Q: What does r²SCAN+rVV10 give for the band of the C-O stretch of O bonded to C and Hf (mixed with the rock of CH3 bonded to C; the lower in wavenumber of 2 such; 2 modes per cell) at the reacting site after the step O-H* + Hf(OiPr)4 → O-Hf(OiPr)3* + iPrOH on low-cristobalite SiO2(101) (single-silanol coverage: 4.9 nm⁻²) (simulation cell of 1.6 nm²) (remark: such values missed their lab check in r2SCAN+rVV10; the product may have lower forms)?
A: The intensity-weighted average harmonic wavenumber is 1003 1/cm.

Q: What does DFT-PBEsol give for the band of the Si-H stretch of SiH bonded to Ge and two Si (one mode per cell) beside the reacting site before the step PH3(g) → PH2* + H* (at two bonded surface atoms (bare Ge and bare Ge)) on otherwise H-passivated (110) surface of Si (simulation cell of 1.3 nm²)?
A: The harmonic frequency is 2061 1/cm.

Task: estimate the DFT-PBEsol result for the band of the symmetric N-H stretch of weakly hydrogen-bonded NH2 bonded to Si (one mode per cell) at the reacting site after the step N-H* + Si(nPr)(OMe)3 → N-Si(nPr)(OMe)2* + MeOH on β-Si3N4(0001) with 6.0 NH2 and 6.0 NH per nm² (1.5 nm² cell) (remark: such values missed their lab check in r2SCAN+rVV10; the product may have lower forms).
Answer: harmonic frequency 3390 1/cm

Q: What does rev-vdW-DF2 give for the band of the up-and-down vibration of H bonded to three Mo (mixed with the in-plane vibration of H bonded to three Mo; one mode per cell) at the reacting site after the step BH3 → BH2* + H* on bare molybdenum (110) substrate (simulation cell of 1.1 nm²) (remark: such values missed their lab check in r2SCAN+rVV10; the product may have lower forms)?
A: The harmonic frequency is 1152 1/cm.

Task: estimate the DFT-r2SCAN result for a P(Ge)-O(i) pair in zincblende Si0.5Ge0.5 (space group F-43m, #216) (an ordered alloy, charge -1, C2v symmetry, local vibrational mode: the 7th highest of 8, in a phonon gap) (remark: its lab check passed, but had no case like this).
Answer: harmonic vibrational frequency 270 1/cm and harmonic wavenumber after ¹⁶O → ¹⁸O isotopic substitution of the defect's oxygen 269 1/cm

Task: estimate the rev-vdW-DF2 result for the band of the C-C stretch of CH bonded to two C and Ru (the 3rd highest in wavenumber of 5 such; one mode per cell) at the reacting site after the step RuCp2 → Ru(C5H5)* + C5H5* on bare Ru(0001) (1.0 nm² cell) (remark: such values missed their lab check in r2SCAN+rVV10; the product may have lower forms).
Answer: harmonic frequency 1103 1/cm

Task: estimate the DFT-PBEsol result for the band of the twist of CH2 bonded to C and N (mixed with the rock of CH3 bonded to C; the lower in wavenumber of 2 such; one mode per cell) at the reacting site before the step O-SiH2(NEt2)* + H2O → O-SiH2(OH)* + HNEt2 (earlier: SiH2(NEt2)2 binds at O-H and loses NEt2 as HNEt2) on OH-terminated amorphous InGaZnO4 (6.9 OH nm⁻²) (simulation cell of 1.2 nm²) (remark: such values missed their lab check in r2SCAN+rVV10; one small patch, and a learned potential made the glass).
Answer: harmonic frequency 1260 1/cm

Q: What does DFT-r2SCAN give for a N(As)-Zn(Ga) pair in zincblende gallium monoarsenide (space group F-43m, #216) (charge -1, C3v symmetry, local vibrational mode: the 2nd highest of 2)?
A: The harmonic vibrational frequency is 423 1/cm, the harmonic vibrational frequency (64-site supercell, single k-point) is 428 1/cm and the harmonic frequency ω with nitrogen-15 substituted for the defect's nitrogen-14 atom is 409 1/cm.

Q: What does DFT-PBEsol give for the band of the Ga-N stretch of NH2 bonded to Ga and Hf (mixed with the Ga-N stretch of NH bonded to Ga and Hf; Hf-N stretch of NH bonded to Ga and Hf; one mode per cell) at the reacting site after the step N-H* + HfCl4 → N-HfCl3* + HCl on (10-10) surface of GaN with one NH2 group bonded to each outermost gallium and one hydrogen atom to each outermost nitrogen (simulation cell of 1.0 nm²) (remark: the product may have lower forms)?
A: The harmonic frequency is 518 1/cm.

Q: What does r²SCAN+rVV10 give for the band of the antisymmetric Mo-O stretch of O bonded to Ir and Mo (one mode per cell) at the reacting site after the step MoO2Cl2 → MoO2Cl* + Cl* on bare iridium (111) substrate (simulation cell of 1.0 nm²) (remark: such values missed their lab check in r2SCAN+rVV10; the product may have lower forms)?
A: The harmonic frequency is 783 1/cm.

Task: estimate the HSE06 at r²SCAN's lattice result for a N(O)-V(Y) pair in cubic yttrium sesquioxide (space group Ia-3, #206) (charge +4, C1 symmetry, local vibrational mode: the 3rd highest of 6, mostly of atoms other than the defect's N) (remark: its lab check passed, but had no case like this).
Answer: harmonic vibrational frequency 1137 1/cm

Task: estimate the HSE06 at r²SCAN's lattice result for a Ga(Si)-C(i) pair in 4H-carborundum (4H polytype, charge 0, Cs symmetry, local vibrational mode: the only one, mainly a stretch of C-C).
Answer: harmonic vibrational frequency 1849 1/cm

Q: What does rev-vdW-DF2 give for the band of the bend of OH bonded to two Al and Ti (mixed with the bend of OH bonded to two Al; the 3rd highest in wavenumber of 4 such; one mode per cell) at the reacting site after the step O-SiMe3* + TiCl4 → O-TiCl3* + SiMe3Cl (earlier: SiMe3(NMe2) binds at O-H and loses NMe2 as HNMe2) on OH-terminated α-Al2O3(0001) with 15.3 bridging OH nm⁻² (simulation cell of 1.4 nm²) (remark: such values missed their lab check in r2SCAN+rVV10; the product may have lower forms)?
A: The harmonic frequency is 937 1/cm.

Q: What does HSE06 at r²SCAN's lattice give for the Li(Hf) defect in monoclinic hafnium(IV) oxide (space group P2_1/c, #14) (charge -1, C1 symmetry, local vibrational mode: the only one, mainly a stretch of O-O) (remark: its lab check passed, but had no case like this; may lie within the host's longitudinal optical band)?
A: The harmonic vibrational frequency is 952 1/cm.

Q: What does PBEsol at r²SCAN's lattice give for a Cl(O)-N(O) pair in cuprite (red copper oxide) (charge 0, Cs symmetry, local vibrational mode: the 2nd highest of 2 found about its light atoms) (remark: its lab check passed, but had no case like this; the structure may be metastable in r2SCAN; may lie within the host's longitudinal optical band)?
A: The harmonic vibrational frequency is 648 1/cm.